Within PET-OMAD-S (machine-learned potential), Ca2AsI (space group R-3m) (remark: without LO-TO splitting) is found to have an ω_max(Γ) of 220 cm-1.
Within HISS, layered LiNbO2 (remark: without LO-TO splitting) is found to have an ω_max(Γ) of 758 cm-1.
ordered SrTe0.25Se0.75 (space group R-3m) was studied in GGA-PBEsol (remark: without LO-TO splitting), where its ω_max(Γ) equals 184 cm-1.
Within GGA-PBEsol, ordered In0.5Ga0.5P0.5Sb0.5 (space group R3m) (remark: without LO-TO splitting) is found to have an ω_max(Γ) of 318 cm-1.
SrCoSi (strontium cobalt silicide) (space group P4/nmm) was studied in HSE (remark: without LO-TO splitting), where its ω_max(Γ) equals 406 cm-1.
TiAl3-type Pd3In (space group I4/mmm) was studied in GGA-PBEsol (remark: without LO-TO splitting), where its ω_max(Γ) equals 207 cm-1.
Cu2SnTe3 (copper tin telluride) (space group Imm2) (-1.6% biaxial strain in the (001) plane) was studied in GGA-PBEsol (remark: without LO-TO splitting), where its ω_max(Γ) equals 188 cm-1.
Sr2Ta2O7 (space group Cmcm) (at 20 GPa) was studied in r²SCAN (remark: without LO-TO splitting), where its ω_max(Γ) equals 986 cm-1.
Cu3Ir4Ge2 (copper iridium germanide) (space group P-3m1) (on the lattice of Cu3Co4Ge2) was studied in r²SCAN (remark: without LO-TO splitting), where its ω_max(Γ) equals 321 cm-1.
Within SevenNet-l3i5 (machine-learned potential), TaRuIrCo (space group Pmmm) (remark: without LO-TO splitting) is found to have an ω_max(Γ) of 205 cm-1.
Within HSE, intermetallic MnAl (space group P4/mmm) (at 5 GPa) (remark: doubtful; without LO-TO splitting) is found to have an ω_max(Γ) of 303 cm-1.
ZrMo2NbN4 (zirconium molybdenum niobium nitride) (space group P4/mmm) was studied in GGA-PBEsol (remark: without LO-TO splitting), where its ω_max(Γ) equals 584 cm-1.